DFT results

- Ag4CdHgSn2S4Se4 (P1): DFT (PBEsol) mixing enthalpy with respect to C2 Ag2CdSnS2Se2 and C2 Ag2HgSnS2Se2 -0.027 meV/atom